Simulation summary

## rock-salt BiSc (space group Fm-3m, no. 225)
r²SCAN results
bulk modulus: 64 GPa

## TiBaO₃ (space group Pm-3m, no. 221), on the lattice of BaSnO3
PET-OMat-S (machine-learned potential) results
bulk modulus: 93 GPa
expt.: unstrained TiBaO3 (cubic perovskite, Pm-3m): bulk modulus = 200 GPa

## ordered W₀.₁₂₅Mo₀.₈₇₅N (space group P-6m2, no. 187)
MACE-MPA-0 (machine-learned potential) results
bulk modulus: 422 GPa

## Hg₃SeTe₂ (space group P3m1, no. 156)
Stillinger-Weber (force field) results
bulk modulus: 45 GPa

## BAlAsSb (space group R3m, no. 160)
PET-OMat-S (machine-learned potential) results
bulk modulus: 76 GPa

## ZrBaO₃ (space group Pm-3m, no. 221), on the lattice of BaMoO3
PBE results
bulk modulus: 245 GPa

## Ni3HgC (space group Pm-3m)
MACE-MPA-0 (machine-learned potential) results
bulk modulus: 178 GPa

## Sc₂CoLi (space group Fm-3m, no. 225)
r²SCAN results
bulk modulus: 79 GPa

## RuBiO₃ (space group R3c, no. 161), at 5 GPa
PBEsol results
bulk modulus: 218 GPa

## GaAl2NP2 (space group I-4m2)
PET-OMAD-S (machine-learned potential) results
bulk modulus: 108 GPa

## Mg₈S₃Se₃Te₂ (space group P3m1, no. 156)
PET-OMat-S (machine-learned potential) results
bulk modulus: 43 GPa

## Ba2AlNbO6 (space group P4/mmm), on the lattice of Ba2FeNbO6
PBEsol results
bulk modulus: 145 GPa

## NiPd₂AuSi₄ (space group Pm, no. 6)
MACE-MPA-0 (machine-learned potential) results
bulk modulus: 136 GPa

## Cu (space group Fm-3m)
LAK results
bulk modulus: 142 GPa
expt.: bulk modulus = 137.8 GPa

## gamma-Ni
PBE results
bulk modulus: 194 GPa
expt.: bulk modulus = 188 GPa (fcc, 0 K)

## Sn₄Cu (space group Ccce, no. 68)
PBEsol results
bulk modulus: 62 GPa